First-principles data

baddeleyite-type hafnia, Hf-site Si neighboring Hf-site Si (Si(Hf)–Si(Hf)), spin state with total moment 0 μB for defect charge -2 and 1 μB for defect charge -3, metastable form of the defect at charge -2; HISS (remark: a lower electronic state was found; one charge is never the lowest (negative U); the pair isn't bound at some charges; one vibration describes it poorly; from an extrapolated curve; such values missed their lab check); Huang-Rhys parameter for charge state -3, from the relaxed geometry of charge state -2 97
hydroxylated α-cristobalite SiO2(101) (single silanols, 4.9 OH/nm²), Si atom (in C2H9N2Si; bonded to H and 2 N, and to O of the surface) of the adsorbed product of the step O-SiH(NMe2)2* + NH3 → O-SiH(NH2)(NMe2)* + HNMe2 (earlier: SiH(NMe2)3 binds at O-H and loses NMe2 as HNMe2), adsorbed at a surface density of 0.61 × 10¹⁴ per cm²; r2SCAN ΔSCF on r2SCAN+rVV10 geometries (remark: its lab check passed, but had no case like this; the product may have lower forms); Si 2p3/2 BE (vs. E_vac of the adsorbate-free surface, one-point calibration to experiment) 107.59 eV; EB(Si 2p3/2) − EB(substrate Si 2p3/2) -1.06 eV; Si 2p3/2 initial-state shift vs. the substrate line -0.93 eV; Si 2p3/2 XPS shift due to final-state effects, measured from the substrate's own peak -0.13 eV